First-principles data

r2SCAN on HSE06 geometries gives Cd replacing In in bixbyite In2O3 (Ia-3, #206) (charge 0, spin 1/2, on the In site with 6 O at a mean 2.19 Å, about C2 symmetry, nucleus: Cd with 6 O at 2.14 to 2.35 Å, part of the defect, 2.14 Å from the atom with the most spin) (remark: the isotropic part lacks core polarization) a ¹¹¹Cd isotropic hyperfine coupling constant of 437 MHz and an anisotropic ¹¹¹Cd hyperfine coupling constant b (A∥ = a + 2b) of 49.9 MHz.
HSE06 (relaxed in HSE06) predicts that O at an interstitial site in amorphous In-Ga-Zn oxide (In:Ga:Zn = 2:3:1 at. ratio) (at the position where it settles into a peroxide moiety at charge 0, one O bridging In atoms at 2.11 and 2.17 Å, the other bridging In atoms at 2.12 and 2.12 Å) (remark: a learned potential made the glass; not checked against measurements, and a related check on crystals missed; one site in one model; includes a lasting rearrangement of the glass; a lower form of another sort isn't counted) has an E_c − ε(−/2−) of 1.66 eV and an ε(−/2−) − E_v of 0.93 eV.
r2SCAN+rVV10 + spin-orbit coupling predicts that interstitial B inside the layer of free-standing monolayer InSe (remark: such values missed their lab check) has an ε(2+/+) − E_v of -0.66 eV, an E_c − ε(2+/+) of 2.70 eV and a defect level ε(+2/+1) with respect to the vacuum level of -6.90 eV.
LAK on r2SCAN geometries predicts that an O atom (bonded to 3 In and 1 Zn; 2.91 Å from the defect) at an O vacancy holding one H (charge -1; as H on metal; the missing O was bonded to 4 In; nearest metals In at 1.7 Å, In at 2.4 Å, In at 2.4 Å, In at 2.8 Å and Zn at 3.4 Å) in amorphous indium zinc oxide with an atomic In:Zn ratio of 5:1 (remark: such values missed their lab check; a learned potential made the glass; metals trap two of the electrons, and in HSE06 such forms are almost never as stable as charge +1) has a ¹⁷O QCC (C_Q) of -2.12 MHz.